DFT results

r2SCAN on HSE06 geometries gives S on O's site next to Sr on Hf's site in monoclinic HfO2 [P21/c] (charge -1, spin 1/2, on the O site with 3 Hf at a mean 2.08 Å, about C1 symmetry, nucleus: Hf with 6 O at 2.02 to 2.21 Å and 1 S at 2.49 Å, 2.49 Å from the atom with the most spin) (remark: this charge is never the stable one) a net unpaired spin inside the atomic Voronoi polyhedron of 0.000 electrons. DD-PBE0 on HSE06 geometries predicts that P on Si's site next to a vacancy of Si in 3C-SiC [F-43m] (3C polytype, charge -1, spin 1, about Cs symmetry, nucleus: Si with 4 C at 1.83 to 1.91 Å, 3.66 Å from the atom with the most spin, mean of 2 alike) has a net unpaired spin inside the atomic Voronoi polyhedron of 0.010 electrons.